Calculated properties

HfTiGeSi3 (C2), (100) surface, 4.3 Å film by r2SCAN -> ⟨dNN⟩ 2.476 angstrom, film thickness measured between the outermost atomic centers 2.478 angstrom, smallest interatomic separation 2.415 angstrom
chalcopyrite-type zinc tin phosphide, (110) facet, film 6.0 angstroms in thickness by PBEsol -> ⟨dNN⟩ 2.380 angstrom, film thickness measured between the outermost atomic centers 4.418 angstrom, smallest interatomic separation 2.320 angstrom
AuIn2Sn2 (Fmm2, orthorhombic), (010) facet, film 7.3 angstroms in thickness by PBEsol -> ⟨dNN⟩ 3.017 angstrom, film thickness measured between the outermost atomic centers 5.102 angstrom, smallest interatomic separation 2.854 angstrom
C14 Laves phase TiFe2 (P63/mmc), (10-10) surface, 4.0 Å film by LDA -> ⟨dNN⟩ 2.370 angstrom, film thickness measured between the outermost atomic centers 2.764 angstrom, smallest interatomic separation 2.176 angstrom
HfWO4 (Cmmm, orthorhombic), (010) facet, film 3.5 angstroms in thickness by r2SCAN -> ⟨dNN⟩ 1.989 angstrom, film thickness measured between the outermost atomic centers 2.435 angstrom, smallest interatomic separation 1.951 angstrom
yttrium oxide (Y2O3) (Pbcn, orthorhombic), (010) facet, film 5.8 angstroms in thickness by PBE -> ⟨dNN⟩ 2.178 angstrom, film thickness measured between the outermost atomic centers 4.780 angstrom, smallest interatomic separation 2.067 angstrom
Fe3CoPdNi (Cm), (010) surface, 3.6 Å film by PBEsol -> ⟨dNN⟩ 2.385 angstrom, film thickness measured between the outermost atomic centers 2.222 angstrom, smallest interatomic separation 2.321 angstrom
Cu2CdTiS4 (I-42m, tetragonal), (100) facet, film 8.2 angstroms in thickness by PBEsol -> ⟨dNN⟩ 2.236 angstrom, film thickness measured between the outermost atomic centers 8.318 angstrom, smallest interatomic separation 2.140 angstrom
ordered Hf0.5Ti0.5N (P4/nmm, tetragonal), (100) facet, film 6.3 angstroms in thickness by PBE -> ⟨dNN⟩ 2.076 angstrom, film thickness measured between the outermost atomic centers 4.625 angstrom, smallest interatomic separation 1.994 angstrom
C40 tantalum disilicide, (0001) facet, film 10.9 angstroms in thickness by LDA -> ⟨dNN⟩ 2.560 angstrom, film thickness measured between the outermost atomic centers 8.869 angstrom, smallest interatomic separation 2.510 angstrom
Cs2TiBrICl4 (I4mm, tetragonal), (100) facet, film 3.7 angstroms in thickness by LDA -> ⟨dNN⟩ 2.616 angstrom, film thickness measured between the outermost atomic centers 3.251 angstrom, smallest interatomic separation 2.316 angstrom
CdHgZnSe3 (P3m1, trigonal), (11-20) facet, film 6.3 angstroms in thickness by PBEsol -> ⟨dNN⟩ 2.504 angstrom, film thickness measured between the outermost atomic centers 4.772 angstrom, smallest interatomic separation 2.381 angstrom
platinum disulfide (PtS2) (P-3m1, trigonal), 2D sheet, 1L by PBE+D3(BJ) -> ⟨dNN⟩ 2.392 angstrom, geometric thickness (center to center of the outermost atoms) 2.484 angstrom, lattice parameter a 3.541 angstrom
TaWO4 (Cmmm, orthorhombic), (010) facet, film 3.6 angstroms in thickness by PBE -> ⟨dNN⟩ 1.983 angstrom, film thickness measured between the outermost atomic centers 2.658 angstrom, smallest interatomic separation 1.926 angstrom
O1-CoO2 (P-3m1), sheet, 2 layers by r²SCAN+D3(BJ) -> ⟨dNN⟩ 1.857 angstrom, geometric thickness (center to center of the outermost atoms) 6.210 angstrom, mean spacing of neighbouring layers 4.341 angstrom
tetragonal WSi2 (I4/mmm), (100) surface, 8.1 Å film by PBE -> ⟨dNN⟩ 2.563 angstrom, film thickness measured between the outermost atomic centers 6.397 angstrom, smallest interatomic separation 2.525 angstrom
lautite (CuAsS), (100) facet, film 22.9 angstroms in thickness by PBE -> ⟨dNN⟩ 2.282 angstrom, film thickness measured between the outermost atomic centers 21.07 angstrom, smallest interatomic separation 2.222 angstrom
epsilon-Cu3Sn (Pmmn, orthorhombic), (100) facet, film 6.4 angstroms in thickness by PBEsol -> ⟨dNN⟩ 2.602 angstrom, film thickness measured between the outermost atomic centers 4.770 angstrom, smallest interatomic separation 2.521 angstrom
delta′-niobium nitride (P63/mmc, hexagonal), (10-10) facet, film 5.2 angstroms in thickness by PBE -> ⟨dNN⟩ 2.132 angstrom, film thickness measured between the outermost atomic centers 3.786 angstrom, smallest interatomic separation 2.116 angstrom
copper (Cu), (001)-oriented film, ~7 Å thick, outermost Cu replaced by Al by PBEsol -> ⟨dNN⟩ 2.530 angstrom, geometric thickness (center to center of the outermost atoms) 5.668 angstrom, minimum distance d_min from a substitution site to any atom in the rest of the slab 2.623 angstrom
CoNi3Si2 (P21/m, monoclinic), (010) facet, film 7.3 angstroms in thickness by PBEsol -> ⟨dNN⟩ 2.278 angstrom, film thickness measured between the outermost atomic centers 5.616 angstrom, smallest interatomic separation 2.234 angstrom
vanadium dioxide(R), (100) facet, film 4.6 angstroms in thickness by PBE -> ⟨dNN⟩ 1.803 angstrom, film thickness measured between the outermost atomic centers 4.197 angstrom, smallest interatomic separation 1.798 angstrom
theta-alumina, (110) facet, film 11.3 angstroms in thickness by PBEsol -> ⟨dNN⟩ 1.759 angstrom, film thickness measured between the outermost atomic centers 10.50 angstrom, smallest interatomic separation 1.666 angstrom
cotunnite-type calcium fluoride, (010) facet, film 3.6 angstroms in thickness by PBE -> ⟨dNN⟩ 2.255 angstrom, film thickness measured between the outermost atomic centers 2.030 angstrom, smallest interatomic separation 2.255 angstrom
TiWN (P3m1, trigonal), (11-20) facet, film 4.5 angstroms in thickness by PBE -> ⟨dNN⟩ 1.997 angstrom, film thickness measured between the outermost atomic centers 2.963 angstrom, smallest interatomic separation 1.923 angstrom
InGa5As6 (P31m, trigonal), (10-10) facet, film 6.1 angstroms in thickness by PBEsol -> ⟨dNN⟩ 2.446 angstrom, film thickness measured between the outermost atomic centers 4.745 angstrom, smallest interatomic separation 2.403 angstrom
La2Pd2Cd (P4/mbm, tetragonal), (101) facet, film 7.0 angstroms in thickness by PBEsol -> ⟨dNN⟩ 2.822 angstrom, film thickness measured between the outermost atomic centers 6.074 angstrom, smallest interatomic separation 2.668 angstrom
zinc telluride (ZnTe), (110) facet, film 17.5 angstroms in thickness by PBE -> ⟨dNN⟩ 2.648 angstrom, film thickness measured between the outermost atomic centers 15.69 angstrom, smallest interatomic separation 2.616 angstrom
Ge3C (P3m1, trigonal), (11-20) facet, film 5.5 angstroms in thickness by PBE -> ⟨dNN⟩ 2.050 angstrom, film thickness measured between the outermost atomic centers 4.806 angstrom, smallest interatomic separation 1.558 angstrom
Pb3SnI8 (P2/m, monoclinic), 2D sheet, 1L by PBE+D3(BJ) -> ⟨dNN⟩ 3.224 angstrom, geometric thickness (center to center of the outermost atoms) 3.830 angstrom, lattice parameter a 4.533 angstrom, unit cell dimension b 15.68 angstrom
AlVC2 (P63mc), (10-10) surface, 11.4 Å film by PBEsol -> ⟨dNN⟩ 1.921 angstrom, film thickness measured between the outermost atomic centers 10.08 angstrom, smallest interatomic separation 1.838 angstrom
TiCrP (P-62m, hexagonal), (10-10) facet, film 16.5 angstroms in thickness by PBEsol (remark: doubtful) -> ⟨dNN⟩ 2.372 angstrom, film thickness measured between the outermost atomic centers 15.13 angstrom, smallest interatomic separation 2.253 angstrom